DFT results

Task: estimate the r2SCAN+rVV10//rev-vdW-DF2 result for the reaction cyclo[CCCHCH(O)CHCH]* + O* → cyclo[CCCHCCH(O)CH]* + OH* on Ir(100) (remark: the same calculation in rev-vdW-DF2 missed its lab check).
Answer: reaction barrier referenced to the separately adsorbed reactants 1.45 eV